DFT results

crystal, case, functional, d_max(Ru-P) within the adsorbate [Å], d_max(F-P) within the adsorbate [Å]
Ru(PF3)5 on the (0001) surface of ruthenium precovered with 5.7 NH species per nm², A = 1.59 nm², rev-vdW-DF2, 2.26, 1.59